Computed values

Ag3Ce2LiS6 (C2/m, monoclinic) / r²SCAN / electron density of states mass: 37 m_e / effective density of conduction states at 300 K: 5.6e+21 per cm³ / distance to the next conduction band: 0.00 eV / hole mass: 0.95 m_e / hole density of states mass: 2.5 m_e / effective density of valence states at 300 K: 1e+20 per cm³
CsAtBr4 (C2/c, monoclinic) / r2SCAN+rVV10 / electron density of states mass: 6.0 m_e / effective density of conduction states at 300 K: 3.7e+20 per cm³ / distance to the next conduction band: 0.02 eV / hole mass: 3.3 m_e / hole density of states mass: 8.5 m_e / effective density of valence states at 300 K: 6.2e+20 per cm³
wolframite-type TaGaO4 (P2/c, monoclinic) / r²SCAN / electron density of states mass: 1.7 m_e / effective density of conduction states at 300 K: 5.4e+19 per cm³ / distance to the next conduction band: 0.02 eV / hole mass: 2.7 m_e / hole density of states mass: 7.3 m_e / effective density of valence states at 300 K: 5e+20 per cm³
NpCrRa2O6 (Fm-3m, cubic) / r2SCAN+U / electron density of states mass: 29 m_e / effective density of conduction states at 300 K: 4e+21 per cm³ / distance to the next conduction band of its spin: 0.04 eV / hole mass: 38 m_e / hole density of states mass: 20 m_e / effective density of valence states at 300 K: 2.2e+21 per cm³
Hg3S2F2 (I213, cubic) / r²SCAN / electron density of states mass: 0.34 m_e / effective density of conduction states at 300 K: 5.1e+18 per cm³ / distance to the next conduction band: 1.24 eV / hole mass: 3.5 m_e / hole density of states mass: 12 m_e / effective density of valence states at 300 K: 1e+21 per cm³
Rb2Li2P2Se6 (C2/m) / r2SCAN+rVV10 / electron density of states mass: 1.4 m_e / effective density of conduction states at 300 K: 4e+19 per cm³ / distance to the next conduction band: 0.35 eV / hole mass: 0.99 m_e / hole density of states mass: 1.3 m_e / effective density of valence states at 300 K: 3.5e+19 per cm³
PH4Cl (P4/nmm) / r2SCAN+rVV10 / electron density of states mass: 0.79 m_e / effective density of conduction states at 300 K: 1.7e+19 per cm³ / distance to the next conduction band: 0.00 eV / hole mass: 2.1 m_e / hole density of states mass: 8.8 m_e / effective density of valence states at 300 K: 6.6e+20 per cm³
PuFr2Cl6 (P-3m1, trigonal) / r2SCAN+rVV10 / electron density of states mass: 12 m_e / effective density of conduction states at 300 K: 1e+21 per cm³ / distance to the next conduction band of its spin: 0.15 eV / distance to the conduction bottom of the other spin: 1.07 eV / hole mass: 13 m_e / hole density of states mass: 11 m_e
PuCdBaO5 (C2/c, monoclinic) / r²SCAN / electron density of states mass: 6.9 m_e / effective density of conduction states at 300 K: 4.6e+20 per cm³ / distance to the next conduction band of its spin: 0.01 eV / hole mass: 21 m_e / hole density of states mass: 11 m_e / effective density of valence states at 300 K: 9e+20 per cm³
VPuCsI6 (P312, trigonal) / r2SCAN+U+rVV10 / electron density of states mass: 15 m_e / effective density of conduction states at 300 K: 1.4e+21 per cm³ / distance to the next conduction band of its spin: 0.00 eV / distance to the conduction bottom of the other spin: 1.70 eV / hole density of states mass: 20 m_e / effective density of valence states at 300 K: 2.2e+21 per cm³
ScAgTe2 (P-4m2, tetragonal) / r2SCAN+rVV10 / electron density of states mass: 2.8 m_e / effective density of conduction states at 300 K: 1.2e+20 per cm³ / distance to the next conduction band: 0.00 eV / hole mass: 1.1 m_e / hole density of states mass: 3.9 m_e / effective density of valence states at 300 K: 1.9e+20 per cm³
GaCu2Ac3O9 (P-3m1, trigonal) / r²SCAN / electron density of states mass: 1.4 m_e / effective density of conduction states at 300 K: 4e+19 per cm³ / distance to the next conduction band of its spin: 0.86 eV / hole mass: 0.96 m_e / hole density of states mass: 1.6 m_e / effective density of valence states at 300 K: 5.2e+19 per cm³
Li4CoSiO6 (C2) / r2SCAN+U / electron density of states mass: 6.6 m_e / effective density of conduction states at 300 K: 4.3e+20 per cm³ / distance to the next conduction band of its spin: 0.63 eV / distance to the conduction bottom of the other spin: 0.31 eV / hole mass: 2.4 m_e / hole density of states mass: 1.9 m_e
HgRb2B9Se9 (P-1, triclinic) / r²SCAN / electron density of states mass: 0.72 m_e / effective density of conduction states at 300 K: 1.5e+19 per cm³ / distance to the next conduction band: 0.19 eV / hole mass: 2.8 m_e / hole density of states mass: 4.7 m_e / effective density of valence states at 300 K: 2.6e+20 per cm³
C4H6BF4LiO2 (P212121, orthorhombic) / r2SCAN+rVV10 / electron density of states mass: 19 m_e / effective density of conduction states at 300 K: 2e+21 per cm³ / distance to the next conduction band: 0.00 eV / hole density of states mass: 31 m_e / effective density of valence states at 300 K: 4.3e+21 per cm³ / distance to the next valence band: 0.00 eV
beta-Bi2O3 / r²SCAN / electron density of states mass: 0.36 m_e / effective density of conduction states at 300 K: 5.3e+18 per cm³ / distance to the next conduction band: 0.45 eV / hole mass: 4.3 m_e / hole density of states mass: 8.3 m_e / effective density of valence states at 300 K: 5.9e+20 per cm³
HgK2GeSe4 (I-42m, tetragonal) / r2SCAN+rVV10 / electron density of states mass: 0.43 m_e / effective density of conduction states at 300 K: 7.2e+18 per cm³ / distance to the next conduction band: 1.93 eV / hole mass: 1.4 m_e / hole density of states mass: 7.0 m_e / effective density of valence states at 300 K: 4.6e+20 per cm³
Hg3SiTe2F6 (C2/m, monoclinic) / r2SCAN+rVV10 / electron density of states mass: 0.76 m_e / effective density of conduction states at 300 K: 1.7e+19 per cm³ / distance to the next conduction band: 0.66 eV / hole mass: 1.1 m_e / hole density of states mass: 1.1 m_e / effective density of valence states at 300 K: 2.9e+19 per cm³
Sn3RaS4 (Pm, monoclinic) / r2SCAN+rVV10 / electron density of states mass: 0.71 m_e / effective density of conduction states at 300 K: 1.5e+19 per cm³ / distance to the next conduction band: 0.25 eV / hole mass: 0.54 m_e / hole density of states mass: 0.94 m_e / effective density of valence states at 300 K: 2.3e+19 per cm³
Na2Mg2SbP (P4mm) / r²SCAN / electron density of states mass: 0.31 m_e / effective density of conduction states at 300 K: 4.4e+18 per cm³ / distance to the next conduction band: 1.09 eV / hole mass: 0.54 m_e / hole density of states mass: 4.2 m_e / effective density of valence states at 300 K: 2.2e+20 per cm³
TlCoF4 (C2/c) / r2SCAN+U / electron density of states mass: 30 m_e / effective density of conduction states at 300 K: 4.1e+21 per cm³ / distance to the next conduction band of its spin: 0.00 eV / hole mass: 2.0 m_e / hole density of states mass: 2.3 m_e / effective density of valence states at 300 K: 8.5e+19 per cm³
hexagonal perovskite NiBaO3 / r2SCAN+U / electron density of states mass: 6.7 m_e / effective density of conduction states at 300 K: 4.4e+20 per cm³ / distance to the next conduction band: 0.00 eV / hole mass: 3.6 m_e / hole density of states mass: 5.6 m_e / effective density of valence states at 300 K: 3.4e+20 per cm³
PtNa2F6 (P42/mnm, tetragonal) / r²SCAN / electron density of states mass: 9.9 m_e / effective density of conduction states at 300 K: 7.8e+20 per cm³ / distance to the next conduction band: 0.00 eV / hole mass: 14 m_e / hole density of states mass: 19 m_e / effective density of valence states at 300 K: 2e+21 per cm³
Tc2Li3O6 (C2/m, monoclinic) / r²SCAN / electron density of states mass: 5.0 m_e / effective density of conduction states at 300 K: 2.8e+20 per cm³ / distance to the next conduction band of its spin: 0.99 eV / hole mass: 3.1 m_e / hole density of states mass: 6.7 m_e / effective density of valence states at 300 K: 4.3e+20 per cm³
C5H6O2 (P212121, orthorhombic) / r2SCAN+rVV10 / electron density of states mass: 2.4 m_e / effective density of conduction states at 300 K: 9.3e+19 per cm³ / distance to the next conduction band: 0.11 eV / hole mass: 11 m_e / hole density of states mass: 15 m_e / effective density of valence states at 300 K: 1.4e+21 per cm³
SmNaCs2Cl6 (Fm-3m, cubic) / r2SCAN+rVV10 / electron density of states mass: 3.7 m_e / effective density of conduction states at 300 K: 1.8e+20 per cm³ / distance to the next conduction band: 0.00 eV / hole mass: 2.5 m_e / hole density of states mass: 9.1 m_e / effective density of valence states at 300 K: 6.9e+20 per cm³
NaCsAsH (P3m1, trigonal) / r2SCAN+rVV10 / electron density of states mass: 0.30 m_e / effective density of conduction states at 300 K: 4.2e+18 per cm³ / distance to the next conduction band: 1.15 eV / hole mass: 1.9 m_e / hole density of states mass: 3.4 m_e / effective density of valence states at 300 K: 1.6e+20 per cm³
Dy2O2S (P-3m1, trigonal) / r²SCAN / electron density of states mass: 1.0 m_e / effective density of conduction states at 300 K: 2.7e+19 per cm³ / distance to the next conduction band: 2.24 eV / hole mass: 1.1 m_e / hole density of states mass: 2.8 m_e / effective density of valence states at 300 K: 1.2e+20 per cm³
AgCr2O6 (P-1) / r2SCAN+U / electron density of states mass: 5.1 m_e / effective density of conduction states at 300 K: 2.9e+20 per cm³ / distance to the next conduction band of its spin: 0.01 eV / distance to the conduction bottom of the other spin: 0.23 eV / hole mass: 3.3 m_e / hole density of states mass: 3.6 m_e
MoBaO4 (C2/m, monoclinic) / r²SCAN / electron density of states mass: 8.5 m_e / effective density of conduction states at 300 K: 6.2e+20 per cm³ / distance to the next conduction band: 0.00 eV / hole mass: 15 m_e / hole density of states mass: 11 m_e / effective density of valence states at 300 K: 9.2e+20 per cm³
Sr3MgPdO6 (R-3c) / r²SCAN / electron density of states mass: 21 m_e / effective density of conduction states at 300 K: 2.5e+21 per cm³ / distance to the next conduction band: 0.00 eV / hole mass: 3.1 m_e / hole density of states mass: 6.7 m_e / effective density of valence states at 300 K: 4.4e+20 per cm³
In2MnZnF6 (Fm-3m, cubic) / r2SCAN+U / electron density of states mass: 0.50 m_e / effective density of conduction states at 300 K: 9e+18 per cm³ / distance to the next conduction band of its spin: 0.19 eV / hole mass: 1.7 m_e / hole density of states mass: 4.2 m_e / effective density of valence states at 300 K: 2.1e+20 per cm³